{"formula": "a 3-atom Ta cluster on bare Ge(100), with buckled dimers (p(2×2))", "case": "lowest form found, including any reaction with the surface", "xc": "r2SCAN+rVV10", "remark": "this method missed its lab check; may include a change of the surface itself; an atom lies within the surface; the lowest form lies wholly beneath the top layer; it reacts with the surface, and a lower structure may well be missing", "−E_form per atom of the adsorbed cluster, relative to isolated adatoms (positive = stable) [eV]": 0.00}